Q: What does r2SCAN+rVV10 give for the reaction Cl* + SiMe3* → SiMe3Cl (ligand's removal by a reducing agent's fragment; following SiMe3Cl → SiMe3* + Cl*; the grafted Si is bonded to one Ir of the surface) on bare Ir(111) (1.02 nm² cell) (remark: not checked against measurements)?
A: The activation barrier is 1.58 eV and the reverse barrier from the adsorbed products is 0.89 eV.

Task: estimate the r2SCAN+rVV10 result for a free-standing (11-20) film of 10 cation layers cut from wurtzite (P63mc) AlN (with 3 H2O taken up on each face per 27 Å² cell) (remark: this method missed its lab check).
Answer: E_surf (mean of both faces, relative to the crystal and free H2O at 0 K) -2.42 J/m² and binding energy per adsorbed H₂O relative to the pristine film (negative for favorable binding) -2.870 eV

Q: What does PBE0-D3(BJ)//ωB97X-D3(BJ) give for the gas-phase dissociative ionization e⁻ + ZrCl3(O2CH) → ZrCl2(O2CH) + Cl⁺ + 2 e⁻ (remark: not checked against measurements)?
A: The thermodynamic energy threshold E_thr at 0 K is 17.62 eV.

Task: estimate the r2SCAN+rVV10 result for OH/H-terminated Si(100)-(2×1), one OH and one H per dimer with the OH all on one side of the row, with 0.8 OH per nm² replaced by F (surface unit cell of 1.18 nm²).
Answer: average Bader charge, before surface modification, on surface Si atoms that receive 1 added F 0.88 e, mean atoms-in-molecules (AIM) Bader charge after the modification for surface Si having 1 added F in its coordination shell 0.78 e, mean interatomic distance, prior to modification, along the Si–Si back bonds that stay intact, for surface Si binding 1 added F 2.380 Å and mean bond distance from surface Si carrying 1 added F to its back-bonded Si neighbours, intact bonds, after modification 2.376 Å

Q: What does LC-ωPBE-D3(BJ)/SMD//B3LYP-D4 with no outer waters give for the conversion of [MoO₂(OH)₂(H₂O)] to [MoO₂(C₆H₅O₃)(OH)(H₂O)] in water with uptake of C₆H₆O₃ and release of H₂O (ligand, in any protonation state: maltolate) (remark: not checked against measurements, and ωB97M-V/SMD's mean absolute error on binding constants is 8.1 log units)?
A: The log Keq at 25 °C is 5.9.

Q: What does scalar-relativistic MP2 give for a pair of neutral F and Pb atoms in vacuum (lowest electronic state obtained, classical binary collision, repulsive part of the potential only, energy in the centre-of-mass frame) (remark: not checked against measurements)?
A: The transport cross-section σtr at E = 100 eV is 3.51 Å², the transport cross-section σtr at E = 300 eV is 2.14 Å², the transport cross-section σtr at E = 1000 eV is 1.10 Å² and the transport cross-section σtr at E = 3000 eV is 0.535 Å².

Task: estimate the transition-state theory on r2SCAN-D4//PBE0-D3(BJ) result for the gas-phase reaction Te(SiMe3)2 + H2O → Te(SiMe3)(OH) + SiHMe3 (remark: not checked against measurements; the barrier from the reactants' complex may be much higher).
Answer: log10 of the pseudo-first-order rate coefficient (s⁻¹) at 200 °C under 100 Pa of the co-reactant -27.8, log10 of the pseudo-first-order rate coefficient (s⁻¹) at 300 °C under 100 Pa of the co-reactant -22.5 and log10 of the pseudo-first-order rate coefficient (s⁻¹) at 400 °C under 100 Pa of the co-reactant -18.7

Task: estimate the rev-vdW-DF2//r2SCAN+rVV10 result for the reaction HfCl4 → HfCl3* + Cl* (opening one of the surface's Si-O bonds) on a-SiO₂ (4.1 Si-CH₃/nm²) (1.45 nm² surface unit cell) (remark: r2SCAN+rVV10 missed its lab check on barriers; an unconfirmed saddle; may include the release of crowding strain; one patch of a glass that a learned potential made; the slab may have a lower form).
Answer: transition-state energy relative to the adsorbed state 1.77 eV and transition-state energy referenced to the reactants at infinite separation 1.01 eV